CSi8Sn (R3m) by DFT-r2SCAN -> volume 19.4 Å³ per atom
Mo3Pt5 (Cmmm) by SevenNet-0 (machine-learned potential) -> bulk modulus 262 GPa
AlMgScTe4 (I-4), -0.5% uniaxial strain parallel to [110] by SevenNet-0 (machine-learned potential) -> volume 34.9 Å³ per atom
Zn3S2Se (R3m) by DFT-r2SCAN -> volume 20.6 Å³ per atom
GdInS2 (R-3m) by DFT-PBEsol -> density 5.584 g/cm³, mean distance to the nearest neighbour 2.846 Å, lattice constant a 3.961 Å, lattice constant c 22.07 Å, mean distance from the In site to its 6 nearest neighbours 3.144 Å
Cr5B3 (I4/mcm) by DFT-PBEsol -> density of states within about 0.4 eV of the Fermi level 0.797 states/eV per atom
Fe5Hf (F-43m), (001)-plane biaxial strain: +1% by DFT-PBEsol -> energy relative to the unstrained cell 1.986 meV/atom, mean in-plane stress, positive in tension 2.733 GPa
YSc3In2N6 (Amm2), -3.6% biaxial strain in the (001) plane by DFT-r2SCAN -> volume 12.0 Å³ per atom
PbSn4Te5 (C2/m) by PET-OMat-S (machine-learned potential) -> lowest optical phonon at the zone centre (negative if imaginary) -28.28 cm⁻¹
Pb2S3Sn (Pmmn), (001)-plane biaxial strain: -1% by DFT-HSE06 -> volume 26.2 Å³ per atom
CuGaSTe (Cc), +2% biaxial (001) strain at constant perpendicular cell length by TASK -> calculated band gap 1.19 eV
HgPb4Se4Te (I4mm) by DFT-r2SCAN -> density of states within about 0.2 eV of the Fermi level 0.061 states/eV per atom